Relaxed structures from a DFT study of interstitial H near the interface of HfO2/SiO2 on Si(110)

They can include metastable forms and reference structures, such as a clean host or a free molecule. Learned potentials proposed many of the starting structures, and made any amorphous part.

A periodic cell (H5Hf34O130Si122, net moment 1 μB), relaxed in r2SCAN:
291
Lattice="10.8885 0 0 0 11.549 0 -0.6497 0.8591 35.8661" pbc="T T T"
Si 2.424 5.864 0.135
Si 8.033 6.004 0.239
Si 6.729 7.983 0.217
Si 2.558 9.873 0.238
Si 6.773 3.965 0.309
Si 1.2 7.918 0.3
Si 7.928 10.038 0.307
Si 2.601 2.141 0.438
Si 1.244 0.237 0.535
Si 6.517 0.374 0.493
Si 8.114 2.054 0.486
Si 1.125 3.947 0.47
Si 3.954 5.977 2.039
Si 5.329 7.922 2.143
Si 5.378 4.081 2.239
Si 9.35 5.99 2.236
Si 3.908 9.812 2.201
Si 9.352 9.86 2.236
Si 3.959 2.191 2.336
Si 10.744 7.922 2.259
Si 5.203 0.215 2.369
Si 10.782 0.181 2.425
Si 9.453 2.109 2.382
Si 10.71 4.066 2.369
Si 2.622 6.003 4.066
Si 6.642 7.909 4.121
Si 6.665 0.197 4.207
Si 8.007 2.131 4.228
Si 2.572 2.175 4.223
Si 1.235 4.106 4.213
Si 6.684 4.086 4.197
Si 8.03 6.011 4.178
Si 1.217 7.903 4.179
Si 2.591 9.809 4.174
Si 8.022 9.821 4.177
Si 1.276 0.205 4.271
Si 3.944 6 6.049
Si 5.309 0.214 6.115
Si 10.76 0.216 6.13
Si 9.398 2.148 6.144
Si 3.962 2.152 6.117
Si 5.313 4.081 6.109
Si 10.753 4.086 6.111
Si 9.389 6.006 6.104
Si 5.308 7.915 6.057
Si 10.774 7.909 6.122
Si 3.959 9.832 6.103
Si 9.407 9.832 6.099
Si 1.255 0.212 8.011
Si 6.681 0.216 8.021
Si 2.606 2.146 8.037
Si 1.242 4.068 8.007
Si 6.671 4.075 8.038
Si 2.612 5.988 8.019
Si 8.015 6.014 8.013
Si 1.255 7.922 8.042
Si 6.662 7.935 7.973
Si 2.613 9.84 8.05
Si 8.035 9.836 8.016
Si 8.035 2.154 8.082
Si -0.149 4.101 9.883
Si 4.006 5.997 9.948
Si 9.427 6.027 9.888
Si 5.322 7.937 9.899
Si -0.165 11.747 9.855
Si 5.327 11.754 9.936
Si 3.965 2.131 9.967
Si 9.429 2.139 10.005
Si 5.345 4.051 9.986
Si -0.112 7.94 9.956
Si 3.938 9.85 10.02
Si 9.374 9.835 9.957
Si 1.334 4.171 11.637
Si 2.45 2.17 11.774
Si 6.869 4.031 11.812
Si 8.12 5.995 11.808
Si 6.723 7.882 11.771
Si 1.121 11.779 11.76
Si 6.689 11.781 11.841
Si 2.664 6.054 11.882
Si 1.253 7.906 11.88
Si 8.049 9.83 11.926
Si 8.132 2.071 11.99
Si 2.53 9.886 11.97
H 0.317 3.7 13.296
Si 5.386 4.099 13.545
Si 5.156 0.44 13.593
Si 3.837 2.353 13.589
Si 5.377 8.002 13.67
Si -0.147 11.732 13.721
Si 4.081 6.005 13.78
Si -0.064 7.775 13.808
Si 9.481 9.687 13.844
Si 4.1 9.931 13.758
Si 9.264 6.002 13.854
Si 9.117 1.843 14.204
Si 10.196 3.924 14.438
O 1.211 11.868 14.702
H 5.874 0.69 14.844
H 8.239 6.33 14.884
O 6.339 8.285 14.974
O 3.267 2.784 15.113
O 5.609 3.964 15.226
O 0.828 7.82 15.223
O 3.473 5.478 15.259
O 8.707 9.377 15.279
O 8.114 1.349 15.424
O 3.843 9.741 15.389
Si 4.069 4.041 15.843
O 0.193 4.175 15.815
Si 7.242 9.188 15.954
O 6.731 10.715 16.189
Si 1.214 11.552 16.275
O 0.393 10.165 16.432
Si 0.903 8.636 16.608
Si 7.515 0.504 16.684
Si 3.428 9.939 16.918
O 0.452 1.174 17.034
O 2.662 11.372 16.963
O 2.404 8.703 17.215
Si -0.168 4.488 17.34
O 3.983 3.94 17.437
O 9.381 5.395 17.426
O 7.2 8.43 17.366
O 6.461 1.376 17.576
O -0.06 8.019 17.725
O 8.719 11.602 17.676
O 1.046 5.245 18.094
O 4.508 9.944 18.129
O 10.359 3.159 18.178
Si 0.442 1.912 18.449
O 7.023 5.882 18.686
Si 8.611 5.772 18.771
O 1.904 2.307 19.039
Si 6.475 1.797 19.149
O 8.961 7.342 19.218
Hf 6.818 7.939 19.209
Si 10.462 8.011 19.279
O 7.274 3.163 19.363
Hf 3.62 3.721 19.366
Hf 9.088 11.127 19.536
O -0.125 0.973 19.676
Si 1.24 5.566 19.693
O 4.743 7.917 19.681
Si 4.197 9.496 19.68
O 4.964 2.065 19.777
O 2.829 5.603 19.908
O 7.675 9.624 19.91
O 7.225 0.618 20.021
O 10.352 9.451 20.009
O 8.973 4.991 20.141
O 0.573 7.009 20.053
O 2.7 9.813 20.147
O 4.998 4.773 20.517
O 0.565 4.39 20.56
Hf 6.97 4.548 20.756
O 5.195 10.128 20.785
O 6.67 6.722 21.04
Hf 1.589 1.468 21.103
O 2.966 2.971 21.16
Hf 4.453 6.637 21.431
Hf 6.879 10.767 21.648
O 9.005 11.29 21.571
O 3.155 12.039 21.815
Hf 4.56 2.12 22.007
Hf 10.065 4.687 21.985
O 3.061 7.971 22.036
O 0.701 11.207 22.025
O 6.366 3.06 22.083
O 9.521 7.433 22.128
Hf 2.464 10.003 22.163
Hf 9.967 9.43 22.268
O 8.034 5.025 22.572
O 7.776 9.208 22.629
O 9.426 2.887 22.721
O 5.63 12.022 22.652
O 3.378 5.582 22.823
Hf 7.701 7.126 22.844
O 0.994 2.173 22.853
O 0.923 8.788 22.975
O 0.497 5.557 23.058
O 5.576 7.409 23.126
Hf 10.117 0.887 23.257
Hf 1.764 6.991 23.488
O 3.735 2.903 23.748
Hf 7.556 2.922 23.774
O 3.76 10.028 23.779
O 8.209 0.982 23.912
O 9.776 10.5 23.923
O 5.962 4.689 24.474
Hf 3.997 4.845 24.561
Hf 4.86 8.505 24.642
O 6.267 10.14 24.639
Hf 4.944 11.691 24.599
O 6.029 1.886 24.818
Hf 1.885 2.311 24.765
O 8.32 6.733 24.778
O 3.315 7.134 24.861
O 0.166 1.162 25.033
O 3.105 0.783 25.275
O 2.062 4.292 25.295
O 0.673 6.836 25.392
Hf 8.254 10.559 25.428
O 7.945 3.529 25.67
Hf 7.137 5.457 26.041
O 5.853 7.097 26.018
O 9.683 9.229 26.024
Hf 9.779 7.352 26.145
O 8.854 12.05 26.506
O 4.494 9.251 26.621
O 3.88 5.428 26.668
O 5.243 11.819 26.655
Hf 6.434 2.352 26.761
Hf 1.732 5.693 26.827
O 1.581 2.065 26.905
O 7.351 9.854 27.092
Hf -0.125 12.086 27.068
O 4.387 2.582 27.191
Hf 3.239 0.813 27.431
O 6.223 4.283 27.431
O 8.56 6.156 27.358
O 1.729 10.855 27.388
Hf 4.449 7.352 27.48
O 0.125 4.679 27.58
O 2.437 7.561 27.626
Hf 5.709 10.221 27.944
O -0.135 7.427 28.007
Hf 1.113 9.057 28.271
Hf 4.38 4.193 28.43
O 6.793 1.636 28.537
O -0.445 1.768 28.51
O 2.441 4.576 28.497
O 10.371 10.463 28.467
Hf 1.024 3.057 28.721
Hf 9.762 5.689 28.997
O 4.891 6.07 29.046
O 5.349 8.513 28.957
O 4.283 11.455 29.037
O 2.63 1.858 29.279
O 8.03 11.303 29.676
O 8.244 4.643 29.751
Si 9.494 10.639 29.828
Si 7.301 1.168 29.985
O 0.182 4.359 30.141
O 1.741 9.003 30.077
O 4.701 3.309 30.307
O 9.187 9.161 30.298
Hf 4.105 1.162 30.609
O 8.337 2.207 30.632
O 9.748 6.747 30.673
Hf 5.353 7.225 30.652
O 6.028 0.922 30.942
O -0.468 11.462 30.862
Si 8.171 3.753 31.09
O 7.221 7.532 31.059
Si 8.781 7.909 31.208
O 3.996 8.421 31.385
Si 2.4 8.497 31.485
O 0.435 2.312 31.609
Si 0.055 3.897 31.707
Si 5.195 4.052 31.713
O 4.82 5.597 31.725
O 6.79 3.91 31.906
O 1.813 7.032 31.854
Si -0.215 0.893 32.105
O 9.396 4.079 32.128
O 3.288 11.761 32.113
O 1.116 4.657 32.657
O 9.004 8.379 32.742
O 1.98 9.495 32.676
O 4.419 3.08 32.784
O 9.289 1.121 32.901
Si 1.308 6.206 33.139
Si 2.277 11.018 33.132
O 0.86 11.785 33.1
O -0.156 6.658 33.623
Si 9.602 7.705 34.06
Si 4.362 3.045 34.416
O 2.302 6.43 34.423
Si 8.977 1.166 34.476
O 2.764 10.948 34.687
O 8.148 2.503 34.884
O 2.818 3.054 34.889
O 5.123 4.4 34.912
O 8.45 6.89 34.851
H 5.174 8.823 34.894
O 8.207 11.338 34.871
O 5.05 1.679 34.969
O -0.616 8.854 34.983
O -0.494 1.288 35.204
H -0.446 4.625 35.179

A periodic cell (H5Hf34O130Si122, net moment 1 μB), relaxed in r2SCAN:
291
Lattice="10.8885 0 0 0 11.549 0 -0.6497 0.8591 35.8661" pbc="T T T"
Si 2.392 5.879 0.15
Si 8.004 6.03 0.239
Si 6.695 8.006 0.234
Si 2.53 9.893 0.24
Si 6.745 3.988 0.314
Si 1.171 7.936 0.301
Si 7.893 10.063 0.326
Si 2.571 2.165 0.45
Si 1.217 0.258 0.541
Si 6.487 0.4 0.514
Si 8.087 2.078 0.495
Si 1.091 3.97 0.515
Si 3.915 5.999 2.049
Si 5.343 4.107 2.247
Si 9.316 6.015 2.243
Si 5.29 7.946 2.157
Si 3.872 9.839 2.21
Si 10.706 7.95 2.259
Si 9.315 9.888 2.251
Si 5.165 0.244 2.388
Si 10.748 0.208 2.429
Si 9.417 2.136 2.397
Si 3.919 2.22 2.355
Si 10.676 4.092 2.419
Si 2.574 6.029 4.07
Si 6.601 7.938 4.136
Si 6.622 0.229 4.228
Si 2.527 2.205 4.247
Si 7.967 2.162 4.239
Si 6.645 4.116 4.206
Si 7.992 6.04 4.186
Si 1.17 7.933 4.184
Si 2.548 9.838 4.181
Si 7.977 9.853 4.189
Si 1.23 0.232 4.284
Si 1.188 4.134 4.279
Si 3.897 6.03 6.039
Si 10.706 0.247 6.142
Si 5.258 0.251 6.133
Si 3.919 2.192 6.139
Si 5.271 4.117 6.118
Si 9.339 6.038 6.121
Si 5.261 7.944 6.07
Si 10.72 7.945 6.126
Si 3.912 9.864 6.112
Si 9.342 9.865 6.121
Si 9.348 2.182 6.161
Si 10.704 4.118 6.194
Si 1.21 0.265 8.014
Si 2.561 6.022 7.995
Si 7.968 6.04 8.03
Si 6.591 7.949 8.003
Si 1.207 7.956 8.036
Si 7.955 9.872 8.038
Si 6.61 0.265 8.052
Si 2.563 2.195 8.062
Si 7.979 2.191 8.092
Si 1.192 4.109 8.113
Si 6.614 4.109 8.059
Si 2.558 9.882 8.053
Si 10.68 0.268 9.852
Si 3.892 5.992 9.947
Si 9.384 6.051 9.904
Si 5.233 7.947 9.928
Si -0.17 7.984 9.941
Si 9.351 9.899 9.933
Si 5.25 0.267 9.972
Si 3.873 2.201 10.024
Si 9.363 2.202 10.018
Si -0.181 4.135 10.047
Si 5.284 4.093 10.011
Si 3.895 9.888 10.015
Si 6.748 7.976 11.714
Si 1.098 11.795 11.742
Si 6.663 0.283 11.843
Si 8.057 6.046 11.805
Si 1.219 7.947 11.838
Si 2.344 2.228 11.859
Si 6.747 4.113 11.89
Si 2.504 6.018 11.859
Si 8.063 9.911 11.901
Si 8.052 2.153 11.994
Si 2.508 9.915 11.956
Si 1.01 4.134 12.105
Si 4.068 6.261 13.534
Si 5.159 0.522 13.602
Si 3.796 2.394 13.624
Si 5.214 4.257 13.618
Si 5.425 8.153 13.572
Si 4.088 10.018 13.736
Si -0.144 11.756 13.702
Si 9.271 6.045 13.801
Si -0.075 7.821 13.76
Si 9.491 9.728 13.826
Si 9.191 1.931 14.112
Si 10.415 4.023 14.132
O 1.225 0.352 14.674
H 5.868 0.789 14.858
H 8.296 6.277 14.905
O 6.345 8.369 14.919
O 3.294 2.66 15.207
O 0.833 7.83 15.169
O 5.517 4.07 15.267
O 8.75 9.359 15.264
O 8.235 1.507 15.424
O 3.853 9.726 15.355
O 0.228 4.216 15.652
O 3.292 5.26 15.945
Si 7.266 9.242 15.91
Si 4.093 3.835 16.054
O 6.837 10.802 16.101
Si 1.258 11.563 16.242
O 0.421 10.184 16.384
H 2.522 5.417 16.504
Si 7.613 0.587 16.637
Si 0.905 8.65 16.551
Si 3.442 9.912 16.887
O 2.7 11.355 16.933
O 0.525 1.176 17.032
Si -0.163 4.473 17.186
O 2.402 8.685 17.176
O 7.184 8.487 17.326
O 9.383 5.365 17.355
O 6.53 1.392 17.562
O 4.251 3.463 17.595
O -0.077 8.033 17.65
O 8.797 11.641 17.636
O 1.064 5.245 17.937
O 10.415 3.163 18.072
O 4.524 9.9 18.095
Si 0.481 1.924 18.438
O 7.044 5.877 18.643
Si 8.633 5.741 18.716
Si 6.515 1.78 19.144
O 1.932 2.305 19.069
O 8.989 7.315 19.16
Hf 6.857 7.929 19.158
Si 10.487 7.997 19.213
O 7.291 3.159 19.361
Hf 3.671 3.655 19.448
Hf 9.137 11.122 19.492
Si 1.273 5.538 19.556
O -0.104 0.991 19.662
O 2.863 5.541 19.75
O 4.786 7.892 19.675
Si 4.233 9.47 19.655
O 5.036 1.986 19.869
O 0.624 6.985 19.935
O 7.728 9.606 19.867
O 7.301 0.6 19.988
O 10.395 9.429 19.961
O 8.999 4.971 20.094
O 2.743 9.792 20.14
O 0.595 4.386 20.453
O 5.03 4.768 20.57
O 5.246 10.117 20.736
Hf 7.009 4.533 20.756
O 6.731 6.712 21.018
Hf 1.639 1.412 21.105
O 3.019 2.909 21.21
Hf 4.539 6.643 21.451
O 9.06 11.268 21.54
Hf 6.937 10.736 21.598
O 3.205 11.99 21.841
Hf 10.123 4.647 21.918
Hf 4.632 2.06 22.041
O 3.113 7.948 22.026
O 0.745 11.166 22
O 6.421 3.038 22.09
O 9.584 7.419 22.083
Hf 10.023 9.413 22.227
Hf 2.519 9.968 22.162
O 8.107 5.009 22.548
O 7.821 9.185 22.583
O 9.476 2.855 22.676
O 5.697 11.962 22.654
O 1.035 2.131 22.843
O 3.422 5.565 22.807
Hf 7.771 7.113 22.81
O 0.548 5.52 22.996
O 0.97 8.758 22.958
O 5.637 7.391 23.116
Hf 10.158 0.855 23.241
Hf 1.804 6.957 23.465
O 3.77 2.881 23.765
Hf 7.62 2.898 23.761
O 3.819 9.995 23.78
O 8.268 0.969 23.917
O 9.804 10.46 23.896
O 5.995 4.685 24.454
Hf 4.028 4.819 24.55
Hf 4.912 8.472 24.646
O 6.329 10.096 24.649
Hf 5.008 11.643 24.608
O 6.066 1.865 24.787
Hf 1.931 2.275 24.764
O 8.354 6.749 24.761
O 3.353 7.115 24.843
O 0.209 1.117 25.022
O 3.162 0.745 25.277
O 2.087 4.265 25.287
O 0.7 6.794 25.364
Hf 8.313 10.518 25.43
O 7.979 3.514 25.658
Hf 7.17 5.445 26.017
O 5.881 7.075 26.02
O 9.783 9.228 26.035
Hf 9.821 7.341 26.13
O 8.885 12.016 26.507
O 4.541 9.239 26.622
Hf 6.457 2.342 26.738
O 3.899 5.412 26.661
O 5.325 11.803 26.66
Hf 1.756 5.667 26.82
O 1.615 2.031 26.896
O 7.405 9.78 27.081
Hf -0.087 12.053 27.061
O 4.408 2.56 27.172
O 8.599 6.136 27.333
Hf 3.279 0.781 27.425
O 6.236 4.281 27.396
O 1.756 10.83 27.39
Hf 4.473 7.334 27.481
O 0.152 4.645 27.572
O 2.464 7.546 27.615
Hf 5.775 10.189 27.946
O -0.094 7.386 27.988
Hf 1.129 9.035 28.265
Hf 4.408 4.169 28.419
O -0.415 1.738 28.5
O 6.802 1.707 28.545
O 2.468 4.546 28.486
O -0.499 10.439 28.476
Hf 1.048 3.032 28.713
Hf 9.783 5.662 28.982
O 4.905 6.047 29.043
O 5.382 8.49 28.96
O 4.324 11.428 29.026
O 2.651 1.82 29.266
O 8.008 11.307 29.596
O 8.258 4.623 29.734
Si 9.463 10.621 29.803
Si 7.305 1.175 29.97
O 0.2 4.334 30.136
O 1.733 8.976 30.08
O 4.693 3.285 30.307
O 9.097 9.15 30.259
Hf 4.115 1.133 30.602
O 8.354 2.189 30.634
O 9.757 6.75 30.639
Hf 5.352 7.197 30.657
O 6.042 0.91 30.935
O -0.535 11.441 30.87
Si 8.174 3.741 31.078
O 7.22 7.47 31.088
Si 8.772 7.89 31.191
O 3.988 8.393 31.377
Si 2.392 8.476 31.491
O 0.414 2.288 31.61
Si 0.053 3.878 31.704
Si 5.187 4.032 31.711
O 4.807 5.575 31.722
O 6.786 3.895 31.884
O 1.794 7.019 31.871
Si -0.252 0.875 32.105
O 9.393 4.078 32.116
O 3.272 11.754 32.107
O 1.102 4.642 32.665
O 9.027 8.381 32.713
O 1.987 9.482 32.679
O 4.412 3.075 32.795
O 9.261 1.122 32.912
Si 2.258 11.011 33.127
O 0.829 11.754 33.083
Si 1.282 6.191 33.153
O -0.187 6.636 33.633
Si 9.586 7.71 34.051
Si 4.337 3.063 34.427
O 2.268 6.425 34.441
Si 8.953 1.181 34.488
O 2.735 10.962 34.687
O 8.409 6.929 34.839
O 8.125 2.519 34.897
O 2.792 3.085 34.902
O 5.1 4.42 34.914
H 5.142 8.849 34.909
O 8.181 11.357 34.894
O 5.016 1.699 34.991
O -0.626 8.861 34.967
O -0.509 1.306 35.199
H -0.505 4.653 35.243

A periodic cell (H5Hf34O130Si122, charge -1), relaxed in r2SCAN:
291
Lattice="10.8885 0 0 0 11.549 0 -0.6497 0.8591 35.8661" pbc="T T T"
Si 2.405 5.865 0.149
Si 6.717 7.987 0.246
Si 2.547 9.877 0.234
Si 6.76 3.972 0.332
Si 8.023 6.008 0.267
Si 1.18 7.922 0.301
Si 7.91 10.049 0.326
Si 1.233 0.242 0.543
Si 6.5 0.389 0.507
Si 2.589 2.15 0.453
Si 8.104 2.062 0.502
Si 1.109 3.955 0.518
Si 3.931 5.978 2.062
Si 5.31 7.924 2.169
Si 3.889 9.817 2.21
Si 5.36 4.085 2.259
Si 9.338 5.994 2.264
Si 10.729 7.929 2.27
Si 9.334 9.867 2.256
Si 5.187 0.221 2.386
Si 10.77 0.186 2.438
Si 9.438 2.114 2.405
Si 3.938 2.196 2.358
Si 10.699 4.071 2.428
Si 2.599 6.003 4.097
Si 6.622 7.911 4.15
Si 6.646 0.203 4.23
Si 6.666 4.09 4.216
Si 8.015 6.014 4.206
Si 1.197 7.908 4.197
Si 2.574 9.813 4.19
Si 8.002 9.825 4.2
Si 1.253 0.206 4.294
Si 7.993 2.137 4.253
Si 2.551 2.177 4.251
Si 1.212 4.107 4.289
Si 5.29 0.219 6.14
Si 3.941 2.157 6.141
Si 5.296 4.084 6.127
Si 3.922 6 6.079
Si 9.368 6.01 6.14
Si 5.288 7.915 6.087
Si 10.754 7.913 6.142
Si 3.94 9.836 6.123
Si 9.376 9.832 6.13
Si 10.734 0.217 6.157
Si 9.375 2.152 6.179
Si 10.735 4.089 6.208
Si 1.23 0.219 8.036
Si 6.625 7.926 8.016
Si 6.654 0.221 8.053
Si 2.586 2.152 8.062
Si 8.015 2.157 8.118
Si 1.22 4.074 8.131
Si 6.652 4.08 8.055
Si 2.591 5.99 8.054
Si 7.999 6.014 8.051
Si 1.235 7.926 8.062
Si 2.589 9.848 8.066
Si 8.001 9.834 8.052
Si 9.413 6.024 9.928
Si 5.27 7.935 9.94
Si 10.702 11.759 9.882
Si 3.949 2.146 9.981
Si 9.405 2.15 10.045
Si 5.33 4.06 10.001
Si 3.956 5.979 9.999
Si -0.131 7.941 9.973
Si 9.361 9.84 9.979
Si 3.902 9.856 10.043
Si 5.3 11.758 9.969
Si -0.155 4.103 10.06
Si 2.443 2.162 11.79
Si 6.867 4.048 11.809
Si 8.097 6.024 11.835
Si 6.708 7.9 11.779
Si 1.107 11.783 11.783
Si 2.602 6.011 11.944
Si 1.222 7.89 11.902
Si 6.695 11.79 11.851
Si 8.12 2.087 12.03
Si 1.195 4.106 12.011
Si 8.054 9.843 11.953
Si 2.49 9.876 11.987
O 0.519 3.946 13.501
Si 5.384 4.107 13.536
Si 5.161 0.428 13.59
Si 3.857 2.34 13.587
Si 5.365 8.005 13.672
Si 4.086 9.929 13.745
Si -0.155 11.855 13.745
Si 4.071 6.003 13.8
Si -0.109 7.788 13.823
Si 9.168 6.061 13.917
Si 9.515 9.763 13.87
Si 9.125 1.984 14.252
O 1.216 0.462 14.709
Si 10.213 4.109 14.675
H 5.87 0.675 14.843
H 8.109 6.481 14.872
O 6.336 8.325 14.955
O 3.323 2.751 15.122
O 5.633 3.971 15.207
O 0.834 7.728 15.208
O 3.485 5.458 15.279
O 8.712 9.429 15.281
O 8.113 1.389 15.429
O 3.838 9.737 15.372
Si 4.098 4.02 15.85
Si 7.245 9.215 15.939
O 0.479 10.12 16.233
O 6.719 10.734 16.17
Si 1.232 11.552 16.249
H 1.267 3.57 16.614
Si 0.935 8.604 16.558
Si 7.507 0.522 16.668
Si 3.432 9.931 16.904
O 2.675 11.367 16.948
O 0.388 1.019 17.119
Si 0.014 4.341 17.053
O 2.425 8.678 17.192
O 9.489 5.337 17.335
O 7.213 8.433 17.336
O 4.056 3.917 17.442
O 6.433 1.369 17.558
O -0.068 8.117 17.697
O 8.691 11.586 17.667
O 0.996 5.347 18.018
O 10.315 3.154 18.089
O 4.52 9.936 18.105
Si 0.399 1.938 18.425
O 7.106 5.82 18.643
Si 8.716 5.685 18.665
O 1.881 2.285 19.032
Si 6.455 1.77 19.133
O 9.003 7.285 19.167
Hf 6.885 7.867 19.164
Si 10.473 8.014 19.247
O 7.28 3.115 19.349
Hf 3.579 3.726 19.341
Hf 9.087 11.136 19.522
Si 1.23 5.598 19.587
O 4.788 7.893 19.639
Si 4.213 9.459 19.647
O -0.175 1.026 19.7
O 4.948 2.044 19.764
O 2.831 5.613 19.852
O 7.667 9.584 19.902
O 7.199 0.578 19.999
O 0.612 7.051 20.029
O 10.33 9.45 19.996
O 9.001 4.95 20.101
O 2.704 9.761 20.098
O 0.599 4.416 20.5
O 5.005 4.753 20.469
Hf 6.997 4.539 20.692
O 5.16 10.101 20.79
O 6.678 6.69 21.007
Hf 1.582 1.459 21.063
O 2.961 2.961 21.147
Hf 4.457 6.607 21.368
Hf 6.867 10.718 21.614
O 8.987 11.272 21.562
O 3.152 12.018 21.768
Hf 4.567 2.097 21.949
Hf 10.091 4.636 21.915
O 3.073 7.947 22.007
O 0.702 11.191 21.991
O 6.363 3.054 22.052
O 9.519 7.428 22.091
Hf 2.47 9.983 22.106
Hf 9.964 9.412 22.235
O 8.059 4.998 22.53
O 7.775 9.185 22.628
O 5.635 12.006 22.622
O 9.415 2.843 22.666
O 0.984 2.165 22.824
O 3.38 5.558 22.781
Hf 7.71 7.093 22.806
O 0.927 8.769 22.932
O 0.483 5.544 23.02
O 5.581 7.385 23.089
Hf 10.115 0.865 23.217
Hf 1.763 6.969 23.433
O 3.733 2.879 23.72
Hf 7.559 2.903 23.728
O 3.758 10.013 23.74
O 8.216 0.962 23.912
O 9.784 10.481 23.901
O 5.962 4.68 24.44
Hf 3.995 4.815 24.509
Hf 4.85 8.482 24.587
O 6.256 10.128 24.614
Hf 4.938 11.676 24.554
Hf 1.881 2.293 24.721
O 6.026 1.872 24.789
O 8.322 6.713 24.752
O 3.306 7.112 24.828
O 0.163 1.144 25.005
O 3.097 0.763 25.246
O 2.058 4.274 25.258
O 0.666 6.819 25.367
Hf 8.253 10.552 25.381
O 7.94 3.513 25.635
Hf 7.134 5.441 26
O 5.851 7.082 25.985
O 9.677 9.217 26.004
Hf 9.773 7.34 26.115
O 8.849 12.03 26.488
O 3.879 5.406 26.635
O 4.481 9.229 26.579
O 5.231 11.805 26.621
Hf 6.437 2.337 26.724
Hf 1.736 5.675 26.779
O 1.578 2.053 26.875
Hf -0.132 12.07 27.036
O 7.344 9.844 27.057
O 4.385 2.562 27.174
O 8.557 6.14 27.332
Hf 3.231 0.797 27.391
O 6.221 4.266 27.399
Hf 4.442 7.333 27.436
O 1.719 10.836 27.362
O 0.123 4.676 27.554
O 2.427 7.542 27.598
Hf 5.696 10.203 27.89
O -0.155 7.427 27.992
Hf 1.106 9.04 28.248
Hf 4.38 4.179 28.398
O 6.793 1.624 28.508
O -0.45 1.758 28.479
O 2.44 4.561 28.464
O 10.371 10.454 28.46
Hf 1.021 3.047 28.681
O 5.332 8.5 28.922
Hf 9.759 5.682 28.965
O 4.891 6.057 29.011
O 4.272 11.436 29.005
O 2.615 1.839 29.254
O 8.24 4.63 29.722
O 8.027 11.29 29.664
Si 9.494 10.635 29.819
Si 7.293 1.155 29.957
O 0.18 4.341 30.12
O 1.727 8.982 30.062
O 4.676 3.294 30.296
O 9.202 9.161 30.315
Hf 4.09 1.142 30.569
O 8.325 2.194 30.616
Hf 5.345 7.22 30.61
O 9.735 6.732 30.654
O 6.015 0.913 30.912
O -0.48 11.47 30.856
O 7.212 7.535 31.027
Si 8.16 3.744 31.061
Si 8.774 7.896 31.194
O 3.984 8.403 31.362
Si 2.389 8.489 31.471
O 0.423 2.308 31.622
Si 0.043 3.893 31.687
Si 5.18 4.048 31.692
O 4.813 5.595 31.692
O 6.777 3.902 31.876
O 1.793 7.034 31.869
Si -0.231 0.891 32.106
O 9.381 4.074 32.103
O 3.272 11.771 32.1
O 1.096 4.655 32.648
O 8.979 8.345 32.739
O 1.984 9.497 32.66
O 4.412 3.105 32.796
O 9.274 1.116 32.91
Si 1.287 6.198 33.145
Si 2.267 11.02 33.119
O 0.842 11.773 33.099
O -0.177 6.639 33.639
Si 9.583 7.693 34.065
Si 4.352 3.067 34.424
O 2.276 6.417 34.437
Si 8.965 1.169 34.485
O 2.749 10.949 34.68
O 8.138 2.508 34.899
O 2.808 3.078 34.906
O 5.114 4.419 34.929
O 8.434 6.892 34.874
H 5.163 8.819 34.921
O 8.193 11.344 34.891
O 5.036 1.7 34.983
O -0.629 8.85 34.977
O -0.503 1.292 35.21
H -0.486 4.635 35.246
